{"compound": "trigonal Pr2O3 (dipraseodymium trioxide)", "space_group": "P-3m1", "system": "+1% axial strain along [0001] at fixed cross-section", "method": "SevenNet-0 (machine-learned potential)", "E(ε) − E(0) [meV/atom]": 0.690, "uniaxial stress (tension positive) [GPa]": 1.321}
{"compound": "trigonal AgInPCl", "space_group": "P3m1", "system": "+1.5% isotropic strain within the (10-10) plane", "method": "revPBE", "E(ε) − E(0) [meV/atom]": 2.770, "avg. in-plane stress (+ = tension) [GPa]": 0.970}